{"formula": "a Si dangling bond (backed by three Si) with added SH near the interface of nitrided SiO2 on Si(001)", "case": "1.4 Å into the Si from interface 1", "xc": "HSE", "remark": "one site in one model; the site was built around H, so may be tight; a lower structure may be missing; its depth differs with its charge; not checked against measurements", "passivation reaction energy (negative if exothermic) exchanging atoms with orthorhombic S8 and H2 molecules (Fermi level at mid-gap of Si) [eV]": -1.56, "energy change on passivation by H2S, giving off 1/2 H2, with the Fermi level at the centre of the silicon band gap (negative if energy is released) [eV]": -1.14}
{"formula": "Si dangling bond with three Si back-bonds in the presence of added SH, near the HfSiO4/Si(001) interface", "case": "d = 0.6 Å into Si, interface 2: lower Si(001)/HfSiO4", "xc": "r²SCAN", "remark": "one site in one model; the site was built around H, so may be tight; a lower structure may be missing; its depth differs with its charge; not checked against measurements", "passivation reaction energy (negative if exothermic) exchanging atoms with orthorhombic S8 and H2 molecules (Fermi level at mid-gap of Si) [eV]": -1.61, "energy change on passivation by H2S, giving off 1/2 H2, with the Fermi level at the centre of the silicon band gap (negative if energy is released) [eV]": -1.32}
{"formula": "three-N-backbonded Ga dangling bond plus SH near the interface between Si3N4 and the polar faces of GaN", "case": "interface 1 (Si3N4 on Ga-polar GaN(0001)), 0.6 Å into the GaN", "xc": "r²SCAN", "remark": "one site in one model; the site was built around H, so may be tight; a lower structure may be missing; not checked against measurements", "passivation reaction energy (negative if exothermic) exchanging atoms with orthorhombic S8 and H2 molecules (Fermi level at mid-gap of GaN) [eV]": 0.76, "ΔE_r of passivation by H2S releasing 1/2 H2 (ΔE_r < 0 exothermic), E_F = midgap of GaN [eV]": 1.04}